Computed values

Crystal; Case; Theory; Remark; Nuclear quadrupole interaction constant C_Q(¹¹⁵In) [MHz]
low-density non-crystalline InGaZnO4 (mass density 5.24 g/cm³); In atom (bonded to 5 O at 2.07 to 2.36 Å), defect-free, melt-quenched sample 5; HSE06 on r2SCAN geometries; "such values missed their lab check, which had only other elements; a learned potential made the glass"; -164